Crystal & System & Method & Remark & Lower limit of log10 of the uptake rate on TiSi2(001) over that on SiO2 (250 °C) & Lower limit of log10 of the uptake rate on TiSi2(001) over that on SiO2 (400 °C) & Lower limit of log10 of the uptake rate on TiSi2(001) over that on SiO2 (550 °C) & Upper limit of log10 of the uptake rate on TiSi2(001) over that on SiO2 (250 °C) & Upper limit of log10 of the uptake rate on TiSi2(001) over that on SiO2 (400 °C) & Upper limit of log10 of the uptake rate on TiSi2(001) over that on SiO2 (550 °C) \\
\hline
bare C54-TiSi₂(001) vs. a-SiO₂ (4.1 OH/nm²) & initial uptake of MoCl5 after the inhibitor aniline (100 Pa; a full layer wherever it stays), precursor at 10 Pa & transition-state theory on r2SCAN+rVV10 (no better than guessing on published processes) & this method missed its lab check on sticking probabilities; first steps on ideal surfaces, not a film's selectivity; one patch of a glass that a learned potential made; the limits are for a further step that takes 1 s or no time; the slab has a lower form; this approach missed its lab check on selectivity; uptake on SiO2 may be too low; uptake on TiSi2(001) is rough & -19.1 & -15.2 & -14.5 & -12.3 & -9.6 & -7.8 \\